First-principles data

Crystal	Symmetry	System	Theory	Remark	Result
m-HfO₂	-	complex formed by interstitial Li and a Lu-on-Hf substitution, charge +1, spin 1/2, about C1 symmetry, nucleus: O with 3 Hf at 2.04 to 2.17 Å, 2.72 Å from the atom with the most spin	DD-PBE0 on HSE06 geometries	-	isotropic ¹⁷O HFCC -11.1 MHz; A_dip(¹⁷O) (A∥ = A_iso + 2A_dip) -12.6 MHz; electric quadrupole interaction constant eQV_zz/h of O-17 -1.39 MHz; Voronoi atomic spin population ρ 0.073 electrons
homogeneous gas-phase protolytic reaction between IrF₅I and HI producing IrF₄I₂ and HF	-	-	ωB97M-V//ωB97X-D3(BJ)	this method missed its lab check on activation energies; strong spin-orbit coupling is left out	quartet-path TS enthalpy at 298 K, elementary step 1 of 2, from separated reactants -10.9 kJ/mol
a-HfSiO₄	-	reaction Si-O + HCl → Si-Cl + H-O of one molecule with one Si-O bond, at one 1.65 Å bond picked as typical, with the attacked Si bonded to 4 O, and the leaving O to 1 Si and 2 Hf at angles of 125° and 137° to the bond, in the product	r²SCAN+rVV10	a learned potential made the glass; other bonds change too	atoms-in-molecules (AIM) charge on the Si undergoing attack 3.17 e; Bader charge on the leaving O atom -1.30 e; AIM charge on the chlorine atom from the reactant molecule -0.74 e; atoms-in-molecules (AIM) net charge of the transferred hydrogen 0.65 e
C	Fd-3m, no. 227	substitutional Mg, net spin 2 μB at charge 0 and 1 μB at charge -1	HSE06 hybrid DFT	such values missed their lab check	spectral width of the emission at T = 0 K (h⁺ capture, initial q = -1) 0.25 eV
hydroxylated hexagonal La2O3(0001), with 10.0 OH per nm²	-	surface O atom (bonded to 3 La, and to B of the adsorbate; 0.8 Å below the adsorbate-free surface's top heavy atom) beside reacted B2H6 (rearranged), coverage 0.83 per nm²	HSE06 ΔSCF on r²SCAN+rVV10 geometries	its lab check passed, but had no case like this; one of several forms of this termination; the surface is metastable, as it has a lower form; other products may be lower; a little less sure, as it converged slowly	BE(O 1s) relative to E_vac of the surface prior to adsorption (single-line experimental calibration) 533.78 eV
gas-phase dissociative electron attachment e⁻ + Zr(NMe2)3(SMe) → Zr(NMe2)2(SMe) + NMe2⁻	-	-	r²SCAN-D4//ωB97X-D3(BJ)	not checked against measurements	thermodynamic energy threshold E_thr at 0 K 3.20 eV
amorphous In-Ga-Zn oxide (In:Ga:Zn = 5:1:6)	-	Zn atom (bonded to 4 O at 1.93 to 2.11 Å), defect-free, quenched sample 6	r2SCAN meta-GGA	such values missed their lab check; a learned potential made the glass	C_Q(⁶⁷Zn) 29.4 MHz; asymmetry parameter η of the electric field gradient tensor 0.36
amorphous In-Ga oxide (In:Ga = 3:1)	-	O atom (neighbours Ga at 1.90 Å (which has 6 O), In at 2.11 Å (5 O), In at 2.18 Å (6 O)), defect-free, quenched sample 7, 1 eV broadening, energy scale calibrated to ZnO's measured peak	r²SCAN with half a core hole	such values missed their lab check; a learned potential made the glass	O K-edge absorption onset at a cross section of 0.25 Mb 531.40 eV; center of mass of the O K-edge XAS spectrum between 528 and 548 eV 538.57 eV; E_peak (O K-edge XAS, peak 1 of 3) 533.3 eV; position of the 2nd of 3 oxygen K-edge absorption peaks 538.6 eV; position of the 3rd of 3 oxygen K-edge X-ray absorption peaks 540.6 eV